At the DFT-PBEsol level, KY3S3TeSe in P-6 (on the lattice of AgY3S3TeSe) shows a calculated VBM–CBM gap of 1.4 eV. According to DFT-PBEsol, ScMn2AlC in P4/mmm (spins alternating (100) planes) has a calculated VBM–CBM gap of 0.0 eV. Experimentally, GaAs (F-43m) at ambient pressure has a band gap of 1.42 eV (300 K, bulk). According to DFT (r2SCAN), GaAs in P63/mmc (at 12 GPa) has a calculated VBM–CBM gap of 0.0 eV. According to DFT-PBE, PtHgPb in Imma, orthorhombic (on the lattice of PtAlPb) has a calculated VBM–CBM gap of 0.0 eV. According to DFT (LDA), NbVW2 in P2/m, monoclinic (P2/m order with 50% unlike pairs) has a calculated VBM–CBM gap of 0.0 eV. According to HSE06@PBE, YSbO4 in I41/amd, tetragonal has a calculated VBM–CBM gap of 4.3 eV. According to BLYP, tetragonal SrZrO3 (+0.8% uniaxial strain along [001]) has a calculated VBM–CBM gap of 3.5 eV. According to DFT-PBEsol, YBi2 in Cmce, orthorhombic (+5.4% shear strain between [001] and [100]) has a calculated VBM–CBM gap of 0.0 eV.